First-principles data

We ran PBEsol on Al4PAs2Sb [R3m] (+0.5% uniaxial strain along [0001]) and found that its mean transverse strain is -0.108 %.